Simulation summary

Formula	Symmetry	Functional	Remark	Highest-frequency Γ mode without LO–TO splitting [cm^-1]
C17H10N5O8Se4	P-1, #2	HSE06+D3(BJ)	doubtful: the cell isn't fully relaxed; without LO-TO splitting	3325
Sr2SiO4	I4/mmm, #139	LDA	without LO-TO splitting	644